Computed values

With r2SCAN meta-GGA, we obtain for I substituting for Te (next to 4 Pb and 2 Sn) in PbSnSeTe in Pmm2 (1 in 8) a unit-cell edge length a of 4.422 Å, a b of 6.333 Å, a lattice parameter c of 9.075 Å, an average distance from the dopant site to its 6 nearest neighbors of 3.357 Å and a relative change in volume per atom of 1.174 %.

Calculations on Ni substituting for Si in SiN2 in Pa-3 (1 in 16) with HSE06 hybrid DFT yield a unit-cell edge length a of 4.425 Å, an average distance from the dopant site to its 6 nearest neighbors of 1.912 Å and a relative change in volume per atom of 0.249 %.